Q: What does ωB97M-V//PBE0-D3(BJ) give for the gas-phase reaction Mo((CH3)3CN)2Cl2 → Mo((CH3)3CN)Cl2 + (CH3)3CN (remark: not checked against measurements; unsure, as CCSD(T) disagrees; a species has a lower, rearranged form)?
A: The ΔH_rxn at 298 K is 406.4 kJ mol⁻¹.

Q: What does PW6B95-D3(BJ)//ωB97X-D3(BJ) give for a ligand-exchange intermediate for ZrF4(g) + AlH3(g) → ZrHF3(g) + AlH2F(g) (on the singlet surface, new bonds made with the old ones still present) (remark: not checked against measurements)?
A: The H_rel (298 K, separated reactants as zero) is -111.6 kJ mol⁻¹.

Q: What does B2GP-PLYP-D3(BJ)//ωB97X-D3(BJ) give for the gas-phase dissociative electron attachment e⁻ + EtCOMe → CH3CHC(O)CH3⁻ + H (parent molecule: 2-butanone) (remark: not checked against measurements)?
A: The thermochemical threshold at 0 K is 2.29 eV.

Task: estimate the LAK on r2SCAN geometries result for an In atom (bonded to 6 O; 2.58 Å from the defect) at interstitial H (charge +1; as a hydroxyl; nearest metals Zn at 2.3 Å, In at 2.6 Å, In at 2.6 Å, Zn at 2.6 Å and In at 3.0 Å) in amorphous multicomponent oxide with In, Ga and Zn cations in a mole ratio of 4:2:3 (remark: such values missed their lab check, which had only other elements; a learned potential made the glass; the structure isn't a minimum in HSE06; includes a lasting rearrangement of the glass).
Answer: ¹¹⁵In quadrupole coupling C_Q (eQV_zz/h) 159 MHz

Q: What does HISS give for boron at the hafnium position in m-HfO2 (total magnetic moment 1 μB for q = 0 and 0 μB for q = -1) (remark: it has rearranged away from the named sites; such values missed their lab check)?
A: The ΔE_rel at q = 0, initial geometry q = -1 is 1.36 eV, the mean number of phonons emitted (Huang–Rhys factor) on relaxing in charge state 0 from the charge -1 geometry is 40, the effective phonon energy ħΩ in charge state 0, along the 0/-1 configuration coordinate is 30 meV, the ΔE_rel at q = -1, initial geometry q = 0 is 1.57 eV, the mean number of phonons emitted (Huang–Rhys factor) on relaxing in charge state -1 from the charge 0 geometry is 42 and the effective phonon energy ħΩ in charge state -1, along the 0/-1 configuration coordinate is 33 meV.

Task: estimate the r2SCAN on HSE06 geometries result for silver at the silicon position in low quartz (O2Si) (defect charge 0, electron spin 1/2, point symmetry ~C2) (remark: HSE06, which gave the structure, may spread the hole too far).
Answer: sum of Ag atomic spin populations 0.20 electrons, sum of O atomic spin populations 0.80 electrons and sum of Si atomic spin populations 0.01 electrons

Task: estimate the RPBE//rev-vdW-DF2 result for Rh(C2H5)F3* dissociation into RhF3* and C2H5* on the Al/Rh-terminated RhAl(110) surface.
Answer: activation energy (E_a) relative to the adsorbed reactant state 1.26 eV

Q: What does PBEsol ΔSCF on r2SCAN geometries give for a pair made of interstitial oxygen and chlorine at the oxygen position in m-O2Zr (charge +1, on the O site with 3 Zr at 2.05 to 2.16 Å, atom: Zr with 6 O at 2.03 to 2.32 Å and 1 Cl at 2.45 Å, 2.5 Å from the defect) (remark: such values missed their lab check, which had only other elements)?
A: The Zr 3d binding energy shift with respect to the pristine bulk is 0.21 eV.

Task: estimate the HSE06 hybrid DFT result for C36 Cr2Ti (r2SCAN-relaxed structure).
Answer: resistivity–mean free path product for transport along a, constant-λ approximation 15.3 ×10⁻¹⁶ Ω m², c-axis ρ₀λ figure of merit in the constant-mean-free-path approximation 18.3 ×10⁻¹⁶ Ω m² and ratio λ/⟨σ⟩ of mean free path to direction-averaged conductivity (constant λ) 16.2 ×10⁻¹⁶ Ω m²

Task: estimate the RPBE//r2SCAN+rVV10 result for the reaction CH3* + H* → CH4(g) (recombinative desorption) at two bonded surface atoms (Ge-CH3 and Ge-H) on H-terminated Ge(110) except at the reaction site (lateral cell area of 1.36 nm²) (remark: r2SCAN+rVV10 missed its lab check on barriers; a higher saddle may lie on the way; the surface rearranged as it relaxed).
Answer: activation energy E_a 2.33 eV and E_b,rev referenced to the adsorbed products 1.99 eV

Task: estimate the B2GP-PLYP-D3(BJ)//ωB97X-D3(BJ) result for e + SOF → O + SF+ + 2e (dissociative ionization, gas phase) (remark: not checked against measurements).
Answer: thermochemical threshold at 0 K 15.35 eV

Q: What does scalar-relativistic r2SCAN give for an isolated pair of neutral Ru and Ag atoms (lowest electronic state found, the interaction energy over the bare nuclei's repulsion) (remark: not checked against measurements)?
A: The interatomic screening function at 0.8 Å separation is 0.0152, the interatomic screening function at 0.9 Å separation is 0.0102, the interatomic screening function at 1 Å separation is 0.00698, the interatomic screening function at 1.1 Å separation is 0.00488, the interatomic screening function at 1.2 Å separation is 0.00343 and the interatomic screening function at 1.3 Å separation is 0.00240.

Task: estimate the r2SCAN ΔSCF on r2SCAN+rVV10 geometries result for a C atom (bonded to 3 H and Hf, and to Ru of the surface) of intact adsorbed HfCp2Me2 on Ru(0001) with one hcp-bound O atom per four top-layer Ru atoms (2×2 periodicity) (at a coverage of 0.99/nm²) (remark: not checked against measurements; at best metastable, as a reacted form is lower).
Answer: core-level C 1s binding-energy shift (relative to C bonded to 3 H and Hf in gaseous HfCp2Me2, after adding the adsorbate-free surface's work function) 0.74 eV, initial-state part of the C 1s shift (relative to C bonded to 3 H and Hf in gaseous HfCp2Me2, after adding the adsorbate-free surface's work function) 3.04 eV and final-state (screening) part of the C 1s shift (relative to C bonded to 3 H and Hf in gaseous HfCp2Me2, after adding the adsorbate-free surface's work function) -2.30 eV

Task: estimate the r2SCAN ΔSCF result for a pair made of the chlorine interstitial and arsenic on a lattice site in diamond cubic Si (Fd-3m, No. 227) (charge 0, atom: As with 6 Si at 2.37 to 2.94 Å and 1 Cl at 2.70 Å, part of the defect) (remark: such values missed their lab check; one k-point can split like atoms by about 0.3 eV).
Answer: As 3d BE shift referenced to the arsenic-on-silicon defect with charge +1 -1.44 eV, initial-state As 3d binding-energy shift with respect to the As_Si defect with charge +1 -1.23 eV and core-hole screening contribution to the As 3d binding-energy shift with respect to substitutional As_Si with charge +1 -0.21 eV

Q: What does transition-state theory on r2SCAN+rVV10 give for one Ne atom in porous organosilicate glass (SiCOH) with two methyl groups to three Si (modelled as Si27C18O45H54) (at one cell's bottleneck, centred 2.72 Å from the nearest atom of the undisturbed glass, closest contact Ne to H 2.74 Å) (remark: not checked against measurements; the glass is a bond-switching model; may be far too high, as there is hardly a barrier; the top is approximate, as no saddle converged; uncertain by an order of magnitude or more; a real film may be far more permeable)?
A: The log₁₀[P/(mol m⁻¹ s⁻¹ Pa⁻¹)] (that cell, dilute gas, 25 °C) is -11.6, the log₁₀[P/(mol m⁻¹ s⁻¹ Pa⁻¹)] (that cell, dilute gas, 200 °C) is -11.7 and the log₁₀[P/(mol m⁻¹ s⁻¹ Pa⁻¹)] (that cell, dilute gas, 400 °C) is -11.8.

Task: estimate the scalar-relativistic r2SCAN result for an isolated pair of neutral Cr and Cs atoms (lowest electronic state found, positive if the Cs end is positive).
Answer: dipole moment with the atoms 1.3 Å apart -0.35 D, dipole moment with the atoms 1.4 Å apart -0.21 D, dipole moment with the atoms 1.5 Å apart 0.03 D, dipole moment with the atoms 1.6 Å apart 0.43 D, dipole moment with the atoms 1.8 Å apart 5.79 D and dipole moment with the atoms 2 Å apart 6.04 D

Q: What does DD-r2SCAN give for Hf on Si's site in β-Si3N4 (P63/m) (net spin 0 μB at charge 0 and 1 μB at charge -1) (remark: such values missed their lab check)?
A: The emission FWHM at 0 K for electron capture in charge state 0 is 0.49 eV and the emission linewidth at 0 K for hole capture by the -1 charge state is 0.60 eV.

Task: estimate the ωB97X-D3(BJ) result for gaseous VCl3(SH)⁺ (singlet, cation of: trichloro(sulfanyl)vanadium).
Answer: maximum Cl–V–S valence angle 109 °

Q: What does B2GP-PLYP-D3(BJ)//ωB97X-D3(BJ) give for gaseous GaMe3(SMe2) (name: (dimethyl sulfide)trimethylgallium) (remark: not checked against measurements; not a one-electron transition, so may not be a spectrum's first strong band)?
A: The negative-ion vertical detachment energy (ion made up of loosely held fragments) is 3.36 eV.

Task: estimate the r2SCAN meta-GGA result for an O atom (bonded to 1 Ga and 2 Zn; 3.81 Å from the defect) at an O vacancy holding two H (charge 0; as two H on metals; the missing O was bonded to 2 In and 2 Zn; nearest metals Zn at 2.1 Å, Zn at 2.2 Å, In at 2.2 Å, In at 2.5 Å and Zn at 3.5 Å) in amorphous multicomponent oxide with In, Ga and Zn cations in a mole ratio of 1:1:2 (remark: such values missed their lab check; a learned potential made the glass).
Answer: oxygen-17 quadrupolar coupling C_Q 4.44 MHz and η (EFG) 0.84

Task: estimate the HSE06 on r2SCAN+rVV10 geometries result for a free-standing (111) film of 3 cation layers cut from polar orthorhombic (Pca21) Hf0.5Zr0.5O2 (polar axis c, Hf and Zr in alternate planes, in-plane lattice relaxed, with areas as cut, bare) (remark: not checked against measurements; the k-mesh can miss a band edge).
Answer: surface ionization energy at the positive end of the polarization 6.92 eV, ionisation potential at the negatively polarised face 8.20 eV, electron affinity of the positive polar surface 2.08 eV, EA of the negatively polarized surface 3.36 eV and calculated bandgap (counting any surface states) 4.83 eV

Q: What does rev-vdW-DF2 give for the reaction Ta((CH3)3CNH)(NH2)* → Ta((CH3)3CN)(NH2)* + H* on N-terminated ε-TaN(10-11) (remark: this method puts whole depositions too far uphill)?
A: The reaction energy with each species adsorbed separately is -1.09 eV.

Q: What does RPBE-D3//r2SCAN+rVV10 give for SiH2(NEt2)2 adsorbed on amorphous InGaZnO4 with 6.9 OH per nm² (molecular adsorbate, areal density 0.43 nm⁻²) (remark: not checked against measurements; one small patch, and a learned potential made the glass; the surface is metastable, as it has a lower form; at best metastable, as a reacted form is lower in r2SCAN+rVV10; a bond of the surface opens)?
A: The E_slab+ads − E_slab − E_ads,free is -1.53 eV.

Task: estimate the rev-vdW-DF2 result for the reaction dmap* + CH3OH* → Hdmap* + CH3O* on Ni(111) (Hdmap: 1-dimethylamino-2-propanol, dmap: 1-dimethylamino-2-propoxide).
Answer: d(O–H) at the transition state for the bond being cleaved 1.42 angstrom, O-H bond length in the transition state (forming bond) 1.07 angstrom, ν_imag of the transition state (magnitude, slab frozen) 30 cm^-1, net QTAIM charge on the adsorbate in the transition state -0.53 e and E_ZPE(TS) − E_ZPE(IS) -0.08 eV

Q: What does RPBE on rescaled r2SCAN geometries give for a free-standing 0.6 nm diameter [110] nanowire of TiAl (P4/mmm) (indices of the four-atom cell, 5 atoms per repeat, as Al3Ti2) (remark: not checked against measurements)?
A: The excess energy with respect to bulk at 0 K with metallic aluminum as the reference for surplus atoms is 1.125 eV/atom and the excess energy normalised by nominal surface area (T = 0 K, extra atoms referred to aluminum metal) is 1.65 J m⁻².

Q: What does CCSD(T)//ωB97X-D3(BJ) give for the gas-phase dissociation TaHCl4 → TaHCl3 + Cl (remark: not checked against measurements)?
A: The BDE at 0 K is 3.95 eV.

Task: estimate the rev-vdW-DF2 result for the elementary step BH2Cl* + * → BH2* + Cl* on Mo(110) (remark: this method missed its lab check; the saddle has no imaginary mode on a rigid slab).
Answer: activation energy (E_a) relative to the adsorbed reactant state 0.14 eV and transition-state energy relative to the gas-phase reactant -2.59 eV

Q: What does PBE0-D3(BJ)/SMD//B3LYP-D4 with no outer waters give for the aqueous equilibrium [GeF3(OH)2]⁻ + HF ⇌ [GeF4(OH)(H2O)]⁻ (remark: not checked against measurements, and ωB97M-V/SMD's mean absolute error on binding constants is 8.1 log units)?
A: The base-10 logarithm of the equilibrium constant at 25 °C is 2.7.

Task: estimate the HSE06 ΔSCF on r2SCAN+rVV10 geometries result for a Br atom (bonded to Al of the surface) of reacted SiBr4 (split into Br3HOSi (with OH from the slab, with no bond to the surface) and Br (on Al)) on non-crystalline Al2O3 carrying 7.2 OH per nm² of surface (at a coverage of 0.90/nm²) (remark: not checked against measurements; one small patch, and a learned potential made the glass; the surface is metastable, as it has a lower form; other products may be lower).
Answer: Br 3d5/2 binding energy shift relative to Br bonded to Si in gas-phase SiBr4 -2.64 eV

Q: What does harmonic transition-state theory on optB88-vdW//rev-vdW-DF2 give for F transfer from adsorbed SiClF to the Ni/Si-terminated NiSi(010) surface (unit cell with b < a < c) to give SiCl* and F* (remark: the same calculation in rev-vdW-DF2 missed its lab check on barriers)?
A: The log₁₀ of the forward rate constant k_f (s⁻¹) at 200 °C is 8.5, the log₁₀ of the forward rate constant k_f (s⁻¹) at 300 °C is 9.2, the log₁₀ of the forward rate constant k_f (s⁻¹) at 400 °C is 9.7 and the log10 of the backward rate constant in site⁻¹ s⁻¹ at 300 °C and unit coverages is 6.4.

Task: estimate the r2SCAN+rVV10//rev-vdW-DF2 result for cyclo[CH2CH2CH2CHCH] adsorbed on Si/Ti-terminated C54-TiSi2(131) (axes a < b < c) (remark: the same calculation in rev-vdW-DF2 missed its lab check).
Answer: chemisorption or physisorption energy (negative if bound) -1.39 eV and formation energy ΔE_f with respect to gaseous CH4 and H2 4.03 eV

Task: estimate the r2SCAN meta-GGA result for monoclinic (P21/c) HfO2 with Sn on 6.25% of the cation sites (clamped to the polar phase's (111) plane at -2% biaxial strain, in its own lowest orientation, one quasi-random Hf30Sn2O64 cell) (remark: not checked against measurements; the monoclinic phase is strongly distorted).
Answer: smallest of the three pseudocubic lattice parameters 5.028 angstrom, intermediate axis length of the pseudocubic unit cell 5.153 angstrom and largest of the three pseudocubic cell lengths 5.364 angstrom